Calculated properties

With hybrid DFT (HSE06), we obtain for an O vacancy near the SiO<sub>2</sub>/Si<sub>0.75</sub>Ge<sub>0.25</sub>(001) interface, with Si<sub>0.75</sub>Ge<sub>0.25</sub> strained to Si (0.1 Å into the amorphous SiO2 from interface 1, total charge 0, reaction: Si-Si + HF → Si-F + H-Si) (remark: one path at one site in one model; not checked against measurements) an energy of the initial state with respect to the neutral site plus free HF of 0.06 eV, a TS energy referenced to the separated reactants, neutral site and gas-phase HF of 1.80 eV and a FS energy referenced to the separated reactants, neutral site and gas-phase HF of -1.20 eV.
With HISS, we obtain for an O vacancy near the interface of HfO2/SiO2 on Si(001) (1.1 Å into the amorphous SiO2 from interface 1, the upper (001) face of Si against SiO2, total charge 0, reaction: Si-Si + HF → Si-F + H-Si) (remark: one path at one site in one model; may include a change elsewhere in the stack; not checked against measurements) an energy of the initial state with respect to the neutral site plus free HF of -0.18 eV, a TS energy referenced to the separated reactants, neutral site and gas-phase HF of 0.73 eV and a FS energy referenced to the separated reactants, neutral site and gas-phase HF of -3.25 eV.
Calculations on a regular Al-O bond near the interface of amorphous Al2O3 on amorphous InGaZn4O7 (1.3 Å into the amorphous Al2O3 from interface 2, total charge 0, reaction: among the atoms of Al-O + HF, a step that breaks Ga-O, In-O, Zn-F, Zn-O, O-Al, O-H, Al-O and Al-O and forms In-O, Zn-O, O-Al, O-H, O-Al, Al-O, Al-F and Al-F) with RPBE (remark: one path at one site in one model; not checked against measurements) yield an energy of the initial state with respect to the neutral site plus free HF of 0.90 eV and a FS energy referenced to the separated reactants, neutral site and gas-phase HF of 0.97 eV.
Calculations on a regular Zn-O bond near the interface of amorphous HfO2 on amorphous In3GaZn2O8 (0.9 Å into the amorphous HfO2 from interface 1, total charge 0, reaction: among the atoms of Zn-O + HF, a step that breaks O-H and Hf-O and forms Zn-O, O-Hf and O-H) with HISS (remark: one path at one site in one model; not checked against measurements) yield an energy of the initial state with respect to the neutral site plus free HF of -0.72 eV and a FS energy referenced to the separated reactants, neutral site and gas-phase HF of -1.35 eV.
Calculations on a regular Si-O bond near the interface of HfO2/SiO2 on Si0.75Ge0.25(001) strained to Si (0.5 Å into the amorphous SiO2 from interface 1, the upper (001) face of Si0.75Ge0.25 against SiO2, total charge 0, reaction: Si-O + HF → Si-F + H-O) with r2SCAN+rVV10 (remark: one path at one site in one model; not checked against measurements) yield an energy of the initial state with respect to the neutral site plus free HF of -0.37 eV, a TS energy referenced to the separated reactants, neutral site and gas-phase HF of 0.59 eV and a FS energy referenced to the separated reactants, neutral site and gas-phase HF of -0.20 eV.
With DFT (r2SCAN), we obtain for a regular Al-O bond near the interface of Al2O3 on Ga-terminated GaAs(001) (1.2 Å into the amorphous Al2O3 from interface 1, the upper cation-terminated (001) face of GaAs against Al2O3, total charge 0, reaction: Al-O + HF → Al-F + H-O) (remark: one path at one site in one model; the bonds that change differ from those named; may include a change elsewhere in the stack; the start is hardly a minimum; not checked against measurements) an energy of the initial state with respect to the neutral site plus free HF of 0.61 eV.
Calculations on an O vacancy near the monoclinic-HfO<sub>2</sub>(001)/amorphous-SiO<sub>2</sub> interface (2.2 Å into the amorphous SiO2 from interface 1, total charge 0, reaction: among the atoms of Si-Si + HF, a step that breaks Hf-F, O-Si, Si-F, Si-O and Si-H and forms Si-H and Si-F) with hybrid DFT (HSE06) (remark: one path at one site in one model; not checked against measurements) yield an energy of the initial state with respect to the neutral site plus free HF of -3.38 eV and a FS energy referenced to the separated reactants, neutral site and gas-phase HF of -1.49 eV.
With DFT (r2SCAN), we obtain for a regular In-O bond near the interface of amorphous Al2O3 on amorphous In3GaZn2O8 (1.7 Å into the amorphous In3GaZn2O8 from interface 1, total charge 0, reaction: among the atoms of In-O + HF, a step that breaks In-O, Zn-O, O-Al and O-H and forms Ga-F, In-O, In-O and O-H) (remark: one path at one site in one model; not checked against measurements) an energy of the initial state with respect to the neutral site plus free HF of 0.00 eV and a FS energy referenced to the separated reactants, neutral site and gas-phase HF of -0.91 eV.
With hybrid DFT (HSE06), we obtain for regular Zn-O bond near the a-HfO<sub>2</sub>/a-InGaZnO<sub>4</sub> interface (0.4 Å into the amorphous HfO2 from interface 1, total charge 0, reaction: among the atoms of Zn-O + HF, a step that breaks Ga-O, Ga-O, Zn-O, Zn-O, O-H, Hf-O and Hf-O and forms Zn-O, O-H and Hf-O) (remark: one path at one site in one model; not checked against measurements) an energy of the initial state with respect to the neutral site plus free HF of -1.10 eV and a FS energy referenced to the separated reactants, neutral site and gas-phase HF of -1.35 eV.
With hybrid DFT (HSE06), we obtain for a regular Si-O bond near the interface of nitrided SiO2 on 4H-SiC(11-20) (0.7 Å into the amorphous SiO2 from interface 1, total charge 0, reaction: Si-O + HF → Si-F + H-O) (remark: one path at one site in one model; an end point may not be fully relaxed; not checked against measurements) an energy of the initial state with respect to the neutral site plus free HF of 0.17 eV and a TS energy referenced to the separated reactants, neutral site and gas-phase HF of 1.28 eV.
Calculations on near-interface regular Ge-Ge bond in GeO<sub>2</sub> on Ge(001) (1.1 Å into the Ge from interface 1, total charge 0, reaction: Ge-Ge + HF → Ge-F + H-Ge) with HISS (remark: one path at one site in one model; not checked against measurements) yield an energy of the initial state with respect to the neutral site plus free HF of -0.12 eV, a TS energy referenced to the separated reactants, neutral site and gas-phase HF of 2.66 eV and a FS energy referenced to the separated reactants, neutral site and gas-phase HF of 1.28 eV.
With r2SCAN+rVV10, we obtain for regular Si-O bond near the a-SiO<sub>2</sub>/a-InGaZnO<sub>4</sub> interface (0.1 Å into the amorphous InGaZnO4 from interface 2, total charge 0, reaction: Si-O + HF → Si-F + H-O) (remark: one path at one site in one model; may include a change elsewhere in the stack; not checked against measurements) an energy of the initial state with respect to the neutral site plus free HF of -0.27 eV, a TS energy referenced to the separated reactants, neutral site and gas-phase HF of 1.19 eV and a FS energy referenced to the separated reactants, neutral site and gas-phase HF of -0.03 eV.
With r2SCAN+rVV10, we obtain for near-interface regular Si-Si bond in SiO<sub>2</sub> on Si(001) (0.2 Å into the amorphous SiO2 from interface 2, total charge 0, reaction: Si-Si + HF → Si-F + H-Si) (remark: one path at one site in one model; not checked against measurements) an energy of the initial state with respect to the neutral site plus free HF of 0.82 eV, a TS energy referenced to the separated reactants, neutral site and gas-phase HF of 1.67 eV and a FS energy referenced to the separated reactants, neutral site and gas-phase HF of -0.44 eV.
With hybrid DFT (HSE06), we obtain for a regular Al-O bond near the interface of amorphous Al2O3 on amorphous InGaZnO4 (0.3 Å into the amorphous InGaZnO4 from interface 1, total charge 0, reaction: among the atoms of Al-O + HF, a step that breaks In-O, In-O, In-O, In-O, In-O, O-Al and O-H and forms In-F, In-O, In-O, In-O, In-O, O-Al and O-H) (remark: one path at one site in one model; may include a change elsewhere in the stack; not checked against measurements) an energy of the initial state with respect to the neutral site plus free HF of -0.57 eV and a FS energy referenced to the separated reactants, neutral site and gas-phase HF of -0.39 eV.
Calculations on regular Hf-O bond near the a-HfO<sub>2</sub>/a-InGa<sub>3</sub>Zn<sub>2</sub>O<sub>8</sub> interface (3.0 Å into the amorphous HfO2 from interface 1, total charge 0, reaction: among the atoms of Hf-O + HF, a step that breaks O-Hf, O-H, O-Hf, O-Hf, Hf-O, Hf-O and Hf-F and forms Zn-O, O-Hf, O-Hf, O-Hf, O-Hf, O-Hf, O-H, Hf-F, Hf-O, Hf-F and Hf-O) with hybrid DFT (HSE06) (remark: one path at one site in one model; may include a change elsewhere in the stack; not checked against measurements) yield an energy of the initial state with respect to the neutral site plus free HF of -0.54 eV and a FS energy referenced to the separated reactants, neutral site and gas-phase HF of -0.50 eV.
With hybrid DFT (HSE06), we obtain for a regular Al-O bond near the interface of Al2O3 on Al0.25Ga0.75N(0001) (1.6 Å into the amorphous Al2O3 from interface 1, the Ga face, (0001), of Al0.25Ga0.75N against Al2O3, total charge 0, reaction: among the atoms of Al-O + HF, a step that breaks O-Al, Al-F, O-H and Al-F and forms O-H, O-Al, Al-F and Al-F) (remark: one path at one site in one model; not checked against measurements) an energy of the initial state with respect to the neutral site plus free HF of -0.82 eV and a FS energy referenced to the separated reactants, neutral site and gas-phase HF of 1.26 eV.